{"compound": "AgLaTi2O6", "space_group": "R32", "method": "r2SCAN meta-GGA", "O p-orbital contribution to the top of the valence band [%]": 44, "Ag-d weight at the VB edge [%]": 53}
{"compound": "Ba2OI2", "space_group": "Ibam", "method": "r2SCAN meta-GGA", "O p-orbital contribution to the top of the valence band [%]": 63}